Formula & Space group & Theory & Remark & Result \\
\hline
IrSrGe3 & I4mm & DFT (r2SCAN) & - & real permittivity ε′ at 633 nm -8.5; ε″(633 nm) 14 \\
Ru4SmB4 & I41/acd & DFT (r2SCAN) & - & worst-axis resistivity scaling figure of merit ρ0 × λ 28.3 ×10⁻¹⁶ Ω m² \\
Al3ZnCa3Ge2 & P-62m & DFT (r2SCAN) & - & bulk modulus B 62 GPa \\
PdTeSe2 & P2/c & DFT (r2SCAN) & - & interband contribution to ε2 at 0.5 eV 72; interband contribution to ε2 at 0.75 eV 46; interband contribution to ε2 at 1 eV 38; interband contribution to ε2 at 1.25 eV 31; interband contribution to ε2 at 1.5 eV 28; interband contribution to ε2 at 2 eV 17 \\
Pt2RhCo & P4mm & DFT (r2SCAN) & - & Co 3d PDOS at EF (states/eV/Co atom) 0.90; Rh 4d PDOS at EF (states/eV/Rh atom) 0.93; Pt 5d PDOS at EF (states/eV/Pt atom) 0.62 \\
NbTa14Ti & Cmmm & DFT (r2SCAN) & - & real permittivity ε′ at 633 nm -4.9; ε″(633 nm) 6.6 \\
AmPaO4 & P4/mmm & DFT (r2SCAN) & - & average volume per atom 13.4 Å3/atom \\
Zn3Ir2NiLa3 & P-62m & DFT (r2SCAN) & - & magnitude of the Ni quadrupole coupling constant 4.30 MHz; highest ν_NQR(Ni) 2.15 MHz; main component Vzz of the EFG tensor at Zn 2.55 ×10²¹ V/m²; η of the EFG at Zn 0.12; magnitude of the Zn quadrupole coupling constant 7.53 MHz; highest ν_NQR(Zn) 2.25 MHz \\
C7H7BF3KO & Pca21 & r2SCAN+rVV10 shifted to the HSE06 gap & - & energy at which direct absorption first reaches 1 per micrometre 5.00 eV; calculated E_onset − Eg 0.01 eV; energy at which direct absorption first reaches 10 per micrometre 5.10 eV; direct absorption coefficient at 589 nm 0.00 per μm; ideal solar cell efficiency for a 0.5 μm thick absorber with direct absorption only 0.0 % \\
Sr3Pd2Ge3 & Cmcm & DFT (r2SCAN) & - & average volume per atom 24.3 Å3/atom \\
PdSO4 & Cc & r2SCAN+rVV10 & - & calculated energy gap 1.32 eV \\
Ga3Ni4 & R-3 & DFT (r2SCAN) & - & interband contribution to ε2 at 3 eV 8.5; interband contribution to ε2 at 5 eV 11 \\
YHoRb2O4 & P-3m1 & r2SCAN shifted to the HSE06 gap & - & n⊥c (λ = 589 nm) 1.89; refractive index along the c axis at 589 nm 1.83 \\
CoGeRuO6 & P-31c & r2SCAN+U & - & shear modulus μ 80.6 GPa; Young's modulus 207 GPa; Poisson's ratio (μ) 0.28; density ρ 5.94 g/cm^3; bulk modulus B 150 GPa; AU 0.35 \\
Gd4Si2O7Se3 & I41/amd & hybrid DFT (HSE06) & - & calculated minimum vertical gap between the valence and conduction bands 3.07 eV \\
RhMoTi2 & P4/mmm & DFT (r2SCAN) & - & interband contribution to ε2 at 0.5 eV 74; interband contribution to ε2 at 0.75 eV 62; interband contribution to ε2 at 1 eV 51; interband contribution to ε2 at 1.25 eV 42; interband contribution to ε2 at 1.5 eV 36; interband contribution to ε2 at 2 eV 27 \\
AlNa2F6 & P21/c & hybrid DFT (HSE06) & - & calculated energy gap 0.85 eV \\
KFeAs & P4/nmm & r2SCAN+rVV10 & - & effective mass of electrons 0.97 m0 \\
ZrBaGe3O9 & P-6c2 & hybrid DFT (HSE06) & - & calculated energy gap 5.61 eV \\
Cr2PbRb2O8 & R-3m & r2SCAN shifted to the HSE06 gap & - & long-wavelength refractive index 2.05; ε∞ 4.21; optical constant n at 589 nm 2.14; static electronic birefringence 0.047; double refraction for 589 nm light 0.078; Abbe number Vd 16 \\
PdNiAs4 & P21/c & DFT (r2SCAN) & - & worst-axis resistivity scaling figure of merit ρ0 × λ 46.5 ×10⁻¹⁶ Ω m² \\
Th2Al2C3 & Pnnm & DFT (r2SCAN) & metallic, and in good metals electrons carry most of the heat & B/G ratio 1.34; longitudinal sound velocity 5.98 km s⁻¹; shear-wave speed cs 3.66 km s⁻¹; average sound speed v_avg 4.04 km s⁻¹; Debye temperature TD 480 K; minimal lattice thermal conductivity (k_min) 1.2 W m⁻¹ K⁻¹ \\
ordered W0.875Mo0.125Se2 & P-6m2 & r2SCAN + SOC & - & energy separation of the spin-split valence bands 0.00 meV; SOC-induced conduction-band spin splitting 16 meV \\
Zn3Sn & P-1 & DFT (r2SCAN) & - & worst-axis resistivity scaling figure of merit ρ0 × λ 18.1 ×10⁻¹⁶ Ω m² \\
V2Sc & I4/mmm & DFT (r2SCAN) & - & avg. Im ε_inter for λ from 800 to 2500 nm 23 \\
FeCeH5 & Immm & DFT (r2SCAN) & - & optical reflectivity R at 450 nm 24 %; optical reflectivity R at 550 nm 25 %; optical reflectivity R at 633 nm 31 %; optical reflectivity R at 650 nm 31 % \\
(NH4)2Mn(H2P2O7)2·2H2O & P-1 & hybrid DFT (HSE06) & - & calculated energy gap 5.23 eV \\
CaFe2P4O14 & P-1 & hybrid DFT (HSE06) & - & calculated minimum vertical gap between the valence and conduction bands 3.90 eV \\
CaY2Ag3 & P4/mmm & DFT (r2SCAN) & - & mean Bader effective charge QB of Ca 1.33 e; mean Bader effective charge QB of Y 1.60 e; mean Bader effective charge QB of Ag -1.51 e \\
Cu2K2Cl7 & P-1 & r2SCAN+rVV10 shifted to the HSE06 gap & - & long-wavelength refractive index 2.99; ε∞ 8.95; optical constant n at 589 nm 1.37; static electronic birefringence 2.136; double refraction for 589 nm light 0.743; energy at which direct absorption first reaches 1 per micrometre 0.84 eV \\
GaPtCa2O6 & P21/c & DFT (r2SCAN) & - & bulk modulus B 180 GPa \\
TlLiKBr3 & P21/m & r2SCAN+rVV10 & - & me* (4° from c*) 0.57 m0; electron m* (∥ b) 1.0 m0; effective electron mass at 4° to the a direction 5.4 m0 \\